Simulation summary

| Compound | Space group | Case | Method | Remark | Total spin magnetic moment of the cell [μ_B] | Largest local spin magnetic moment μ_spin [μ_B] |
|---|---|---|---|---|---|---|
| epsilon-FeSi | P2_13 | Zn substitutional on Si, site fraction 1/16 | LDA | doubtful: the moment doesn't fit the electron count, so bands are partly filled on this k-mesh | 4.827 | 0.737 |
| LiCd2AlSe4 | I-4 | Pb substituting for Al, 1 in 5 | r²SCAN+rVV10 | - | 1 | 0.141 |